interstitial O near the interface of SiO2 on 4H-SiC(1-100), 0.1 Å into the amorphous SiO2 from interface 2, bonded to 3 Si at charge +2, bonded to 2 Si at charge -2 / HSE06 (remark: one site in one model; the defect moves or rebonds away from this site) / net spin moment, q = +1: 1 μ_B / nearest-neighbor distance of the O atom, to Si, charge state +1: 1.707 Å / intrinsic atomic orbital (IAO) partial charge of O in charge state +1: -0.80 e / max. Hirshfeld spin per atom (C, q = +1): 0.53 μ_B
near-interface O interstitial in SiO₂/Si(111), 0.7 Å deep in the Si from interface 1, bonds to 2 Si at charge 0 vs. 2 Si at charge -2 / HSE06 (remark: one site in one model; its rebonding leaves an atom further out short of a bond) / net spin moment, q = -2: 0.00 μ_B / nearest-neighbor distance of the O atom, to Si, charge state -2: 1.679 Å / intrinsic atomic orbital (IAO) partial charge of O in charge state -2: -0.95 e